Calculated properties

Ta<sub>2</sub>NbC<sub>3</sub> (I4/mmm), phosphorus on the carbon site (next to 4 Nb and 2 Ta), 1 of 15 replaced | DFT (LDA) | density of electronic states g(E) within roughly 0.4 eV on either side of the Fermi level 0.334 states/eV per atom
proustite Ag<sub>3</sub>AsS<sub>3</sub>, antimony on the arsenic site, 1 of 4 replaced | DFT-PBEsol | cell length a 10.68 Å | lattice constant c 8.802 Å | average bond length at the dopant site (3 nearest neighbors) 2.491 Å | ΔV<sub>atom</sub>/V<sub>atom</sub> 1.253 %
Ru<sub>2</sub>PtNi<sub>2</sub>Al<sub>5</sub> (P4/mmm) | PET-OMat-S (machine-learned potential) | min. optical phonon freq. at Γ (imag. as negative) 64.73 1/cm
2H-TaS<sub>2</sub>, two-dimensional crystal, 3-layer-thick film | r²SCAN+D3(BJ) | density of electronic states g(E) within roughly 0.2 eV on either side of the Fermi level 0.760 states/eV per atom